{"compound": "B2 PdIn", "system": "silicon substituting for indium (SiIn), 1 in 16", "method": "r2SCAN", "mean density of states in a window of roughly ±0.4 eV centred on EF [states/eV per atom]": 0.326}
{"compound": "Ta5Nb2Co6", "space_group": "R-3m", "system": "(10-11) facet, 4.2 Å film", "method": "PBEsol", "E_surf [J m-2]": 3.19}